Ga2RuSc5 (space group No. 55); r²SCAN; optical absorption per unit volume of a small spherical particle in water between 400 and 700 nm 16 μm²/μm³; optical absorption per unit volume of a small spherical particle in water between 700 and 1350 nm 4.7 μm²/μm³